{"formula": "Ra2(NO3)(OH)3", "sg": "P-62m", "xc": "r²SCAN", "electron mass (in the ab plane) [m_e]": 14, "electron mass (along c) [m_e]": 3.9}
{"formula": "Tl2Cu2NpS4", "sg": "C2/m", "xc": "r²SCAN", "electron density of states mass [m_e]": 3.3, "effective density of conduction states at 300 K [per cm³]": 1.5e+20, "distance to the next conduction band of its spin [eV]": 0.01, "distance to the conduction bottom of the other spin [eV]": 0.78, "hole mass [m_e]": 1.2, "hole density of states mass [m_e]": 1.4}
{"formula": "O'-form P2O5", "xc": "r²SCAN+rVV10", "hole mass (along b) [m_e]": 1.3, "hole mass (along a) [m_e]": 18, "hole mass (along c) [m_e]": 19}
{"formula": "Na2SrCdAs2", "sg": "Pmc21", "xc": "r²SCAN+rVV10", "mean Bader charge (Na) [e]": 0.81, "mean Bader charge (Sr) [e]": 1.39, "mean Bader charge (Cd) [e]": 0.23, "mean Bader charge (As) [e]": -1.62}
{"formula": "In2AlSb3", "sg": "I-4m2", "xc": "r²SCAN+rVV10", "quadrupole coupling size (Al) [MHz]": 1.97, "highest NQR line (Al) [MHz]": 0.592}
{"formula": "C8H14ClGaN6S2", "sg": "P-1", "xc": "r²SCAN+rVV10 shifted to the HSE06 gap", "calculated onset above band gap [eV]": 0.05, "onset of direct absorption at 10 per μm [eV]": 2.36, "direct absorption at 589 nm [per μm]": 0.00, "efficiency of an ideal solar cell 0.5 μm thick by direct absorption [%]": 14.2}
{"formula": "Sr2Sc2O5", "sg": "C2/m", "xc": "r²SCAN", "hydrostatic bulk modulus [GPa]": 67.1}
{"formula": "Zr3Pd4Bi2Sb2", "sg": "I-42m", "xc": "r²SCAN", "electrons per atom (filled shells, Zr 4d)": 2.9, "band centre from the valence band top (filled shells, Zr 4d) [eV]": -2.26, "electrons per atom (filled shells, Pd 4d)": 9.2, "band centre from the valence band top (filled shells, Pd 4d) [eV]": -3.66, "electrons per atom (filled shells, Bi 6s)": 1.7, "band centre from the valence band top (filled shells, Bi 6s) [eV]": -11.32}